DFT results

Compound; Symmetry; Functional; Remark; Enthalpy of formation [eV per atom]
magnesium cadmium cobalt oxide (MgCd₂CoO₄); R3m; HSE06; "not the ground state; doubtful: it includes the strain energy of another functional's geometry"; -1.51
Ta₃NbRh₄ intermetallic; I4/mmm; r2SCAN; -; -0.49